{"compound": "AgCdGaTe3", "space_group": "C2221", "system": "(100) surface", "method": "r²SCAN+rVV10", "surface energy [J/m2]": 0.4}
{"compound": "Nb5Se2", "space_group": "I4/mmm", "method": "r²SCAN+D4", "crystallographic density Dx [g/cm^3]": 7.76, "energy above the convex hull of competing phases [meV atom⁻¹]": 12, "density of states at the Fermi level [per eV per atom]": 0.63}